WP4O12 (C2/c) by r2SCAN+U shifted to the HSE06 gap => index of refraction at 589 nm for light polarized 43° from the c-axis 1.73, index of refraction along b at a wavelength of 589 nm 1.74, index of refraction at 15° to the a-axis for a wavelength of 589 nm 1.85
Ag2Zn4Al3 (P3m1) by r2SCAN => Im ε_inter at ħω = 0.5 eV 202, Im ε_inter at ħω = 0.75 eV 177, Im ε_inter at ħω = 1 eV 112, Im ε_inter at ħω = 1.25 eV 53, Im ε_inter at ħω = 1.5 eV 37, Im ε_inter at ħω = 2 eV 18
Fe2NiGe2 (Pmma) by r2SCAN => largest on-site spin moment (sphere-integrated) 2.40 μB, energy of the most stable non-altermagnetic spin configuration with respect to the most stable altermagnetic one -210 meV per magnetic atom
K2TbIO6 (Fm-3m) by r2SCAN => O 2p PDOS per atom integrated over occupied states 5.0, barycentre of the filled part of the O 2p band referenced to the valence band edge Ev -2.09 eV